Simulation summary

## zinc-blende CdTe in F-43m, tin atom occupying a cadmium lattice site
DD-RSH-CAM results
remark: spin-orbit coupling matters here, and is left out
(2+/1+) double donor level above the valence band: 0.88 eV
(2+/1+) double donor level below the conduction band: 1.09 eV
(1+/0) donor level above the valence band: 1.19 eV
(1+/0) donor level below the conduction band: 0.78 eV
lab value: CdTe (F-43m): defect level above the valence band 0.8 eV (for Sn, deep donor, Sn2+/3+ level), defect level below the conduction band 0.85 eV (for Sn, deep donor, Cd site)

## sapphire (Al2O3), pair made of a lanthanum atom occupying an aluminum lattice site and a germanium atom occupying an aluminum lattice site, in its lowest form at each charge
DD-r2SCAN results
remark: its two charges lie on unlike sites or axes; not checked against measurements
(1+/1-) transition level above the valence band: 7.07 eV
pressure derivative of the (+1/-1) level position above the valence-band maximum: 31 meV/GPa
d(EC − ET)/dp, +1/-1 level: 20 meV/GPa